Simulation summary

Calculations on Ti2LiSe4 [#227] (constrained to the LiTi2S4 lattice) with GGA-PBEsol yield a mean nearest-neighbour (NN) spacing of 2.289 Å and a mean bond length between the Se site and its 4 nearest neighbours of 2.414 Å.
With rev-vdW-DF2, we obtain for ZrWSe3Te [#156] (constrained to the WMoSe3Te lattice) a mean nearest-neighbour (NN) spacing of 2.623 Å and a mean bond length between the Zr site and its 6 nearest neighbours of 2.644 Å.
With GGA-PBE, we obtain for Zr2Hf2N3 [#160] (under biaxial strain of -2.25% in the (10-10) plane, other dimensions fixed) a mean nearest-neighbour (NN) spacing of 2.230 Å, a shortest center-to-vertex distance in the N coordination polyhedron of 2.191 Å and a first-shell N bond distance (max.) of 2.309 Å.
With GGA-PBEsol, we obtain for ZrPtSi2 [Pmn21] (+2.4% biaxial strain in the (001) plane, other dimensions held) a mean nearest-neighbour (NN) spacing of 2.608 Å, a shortest center-to-vertex distance in the Si coordination polyhedron of 2.553 Å and a first-shell Si bond distance (max.) of 2.981 Å.
Calculations on ordered FeGe0.5Si0.5 [#187] (under biaxial strain of +3% in the (0001) plane, other dimensions fixed) with GGA-PBEsol yield a mean nearest-neighbour (NN) spacing of 2.407 Å, a shortest center-to-vertex distance in the Ge coordination polyhedron of 2.431 Å and a first-shell Ge bond distance (max.) of 2.507 Å.
With r²SCAN, we obtain for Ti3SrBa2O9 [#123] (uniaxial ε_[100] = -4.5%, ε_⊥ = 0) a mean nearest-neighbour (NN) spacing of 2.097 Å, a shortest center-to-vertex distance in the O coordination polyhedron of 1.896 Å and a first-shell O bond distance (max.) of 2.013 Å.
Calculations on a sheet of WS2 with GGA-PBEsol yield a mean nearest-neighbour (NN) spacing of 2.399 Å, a thickness d from the bottommost to the topmost atom of 3.134 Å, a lattice constant a of 3.146 Å and a mean bond length between the W site and its 6 nearest neighbours of 2.399 Å.
With GGA-PBEsol, we obtain for Au4Pd5Sn3 [P3m1] (on the lattice of Au4Cu5Sn3) a mean nearest-neighbour (NN) spacing of 2.722 Å and a mean bond length between the Pd site and its 14 nearest neighbours of 2.946 Å.
With GGA-PBEsol, we obtain for Pb2RuTiO6 [I4/m] (on the lattice of Pb2RuSnO6) a mean nearest-neighbour (NN) spacing of 2.141 Å and a mean bond length between the Ti site and its 6 nearest neighbours of 2.008 Å.
With GGA-PBE, we obtain for TiC2 [#191] (constrained to the TiB2 lattice) a mean nearest-neighbour (NN) spacing of 1.961 Å and a mean bond length between the C site and its 3 nearest neighbours of 1.751 Å.
With DFT-LDA, we obtain for a sheet of MoS2 a mean nearest-neighbour (NN) spacing of 2.375 Å, a thickness d from the bottommost to the topmost atom of 3.103 Å, a lattice constant a of 3.116 Å and a mean bond length between the S site and its 3 nearest neighbours of 2.375 Å.
Calculations on ordered Ge0.125Si0.875C [#156] (uniaxial ε_[0001] = +1.5%, ε_⊥ = 0) with GGA-PBE yield a mean nearest-neighbour (NN) spacing of 1.910 Å, a shortest center-to-vertex distance in the C coordination polyhedron of 1.903 Å and a first-shell C bond distance (max.) of 2.034 Å.
Calculations on Ta2Si3C5 [#156] (uniaxial ε_[0001] = +1.5%, ε_⊥ = 0) with GGA-PBE yield a mean nearest-neighbour (NN) spacing of 1.972 Å, a shortest center-to-vertex distance in the Ta coordination polyhedron of 2.046 Å and a first-shell Ta bond distance (max.) of 2.193 Å.
With GGA-PBEsol, we obtain for MoWO5 [I4mm] (on the lattice of HfWO5) a mean nearest-neighbour (NN) spacing of 1.916 Å and a mean bond length between the Mo site and its 5 nearest neighbours of 1.938 Å.
With PBE+D3(BJ), we obtain for Sr2CuO2Br2 [I4/mmm] (+2.4% biaxial strain in the (100) plane, other dimensions held) a mean nearest-neighbour (NN) spacing of 2.489 Å, a shortest center-to-vertex distance in the Sr coordination polyhedron of 2.612 Å and a first-shell Sr bond distance (max.) of 2.649 Å.
With DFT-LDA, we obtain for rock salt HfC [#225] (+3.38% shear deformation between [001] and [110]) a mean nearest-neighbour (NN) spacing of 2.289 Å, a shortest center-to-vertex distance in the Hf coordination polyhedron of 2.289 Å and a first-shell Hf bond distance (max.) of 2.290 Å.
Calculations on a sheet of MgP2SnS6 (-0.8% in-plane biaxial strain) with r²SCAN yield a mean nearest-neighbour (NN) spacing of 2.176 Å, a thickness d from the bottommost to the topmost atom of 3.371 Å, a shortest center-to-vertex distance in the S coordination polyhedron of 2.027 Å and a first-shell S bond distance (max.) of 2.027 Å.
With GGA-PBE, we obtain for Al4InAsSb4 [#160] (constrained to the InGa4AsSb4 lattice) a mean nearest-neighbour (NN) spacing of 2.655 Å and a mean bond length between the Al site and its 4 nearest neighbours of 2.669 Å.
Calculations on ordered Sn0.1Si0.4Ge0.5 [#160] (under biaxial strain of -1.5% in the (10-10) plane, other dimensions fixed) with GGA-PBEsol yield a mean nearest-neighbour (NN) spacing of 2.387 Å, a shortest center-to-vertex distance in the Sn coordination polyhedron of 2.522 Å and a first-shell Sn bond distance (max.) of 2.598 Å.
Calculations on AgCuAl [P3m1] (+2.4% uniaxial strain along [0001], other dimensions held) with GGA-PBEsol yield a mean nearest-neighbour (NN) spacing of 2.640 Å, a shortest center-to-vertex distance in the Al coordination polyhedron of 2.578 Å and a first-shell Al bond distance (max.) of 2.832 Å.
Calculations on VMoGe2Si2 [F222] (on the lattice of TiMoGe2Si2) with r²SCAN yield a mean nearest-neighbour (NN) spacing of 2.544 Å and a mean bond length between the V site and its 14 nearest neighbours of 2.864 Å.
With GGA-PBE, we obtain for AlCuO2 [#156] (constrained to the CuGaO2 lattice) a mean nearest-neighbour (NN) spacing of 1.869 Å and a mean bond length between the Al site and its 4 nearest neighbours of 1.889 Å.
Calculations on Al3NPSb [#156] (uniaxial ε_[11-20] = +3%, ε_⊥ = 0) with GGA-PBEsol yield a mean nearest-neighbour (NN) spacing of 2.179 Å, a shortest center-to-vertex distance in the Al coordination polyhedron of 1.867 Å and a first-shell Al bond distance (max.) of 2.395 Å.
Calculations on Ni2Zr2Ge3Si [#6] (+1.8% shear deformation between [100] and [010]) with DFT-LDA yield a mean nearest-neighbour (NN) spacing of 2.444 Å, a shortest center-to-vertex distance in the Si coordination polyhedron of 2.313 Å and a first-shell Si bond distance (max.) of 2.796 Å.
With GGA-PBEsol, we obtain for ordered InP0.5As0.5 [#6] (under biaxial strain of +1% in the (001) plane, other dimensions fixed) a mean nearest-neighbour (NN) spacing of 2.589 Å, a shortest center-to-vertex distance in the In coordination polyhedron of 2.559 Å and a first-shell In bond distance (max.) of 2.649 Å.
With GGA-PBEsol, we obtain for MoVB4 [#47] (constrained to the NbMoB4 lattice) a mean nearest-neighbour (NN) spacing of 1.968 Å and a mean bond length between the V site and its 12 nearest neighbours of 2.403 Å.
With GGA-PBE, we obtain for a sheet of VSiCSn (remark: not the ground state) a mean nearest-neighbour (NN) spacing of 2.107 Å, a thickness d from the bottommost to the topmost atom of 4.645 Å, a lattice constant a of 2.986 Å, a lattice parameter b of 3.129 Å and a mean bond length between the V site and its 6 nearest neighbours of 2.889 Å.
With GGA-PBEsol, we obtain for TiSiC2 [#156] (uniaxial ε_[11-20] = -2.4%, ε_⊥ = 0) a mean nearest-neighbour (NN) spacing of 1.923 Å, a shortest center-to-vertex distance in the Ti coordination polyhedron of 1.965 Å and a first-shell Ti bond distance (max.) of 2.060 Å.
Calculations on ordered Zn0.5Hg0.5S [#115] (uniaxial ε_[100] = +1.5%, ε_⊥ = 0) with GGA-PBEsol yield a mean nearest-neighbour (NN) spacing of 2.396 Å, a shortest center-to-vertex distance in the S coordination polyhedron of 2.345 Å and a first-shell S bond distance (max.) of 2.544 Å.
Calculations on TaNb2N3 [P-6m2] (+3% biaxial strain in the (0001) plane, other dimensions held) with r²SCAN yield a mean nearest-neighbour (NN) spacing of 2.265 Å, a shortest center-to-vertex distance in the N coordination polyhedron of 2.262 Å and a first-shell N bond distance (max.) of 2.278 Å.
With GGA-PBE, we obtain for a sheet of Zr2SnS6 a mean nearest-neighbour (NN) spacing of 2.583 Å, a thickness d from the bottommost to the topmost atom of 2.926 Å, a lattice constant a of 6.398 Å and a mean bond length between the Zr site and its 6 nearest neighbours of 2.582 Å.
With GGA-PBE, we obtain for a sheet of MoCrO6 a mean nearest-neighbour (NN) spacing of 1.745 Å, a thickness d from the bottommost to the topmost atom of 6.850 Å, a lattice constant a of 3.580 Å, a lattice parameter b of 3.638 Å and a mean bond length between the Cr site and its 5 nearest neighbours of 1.793 Å.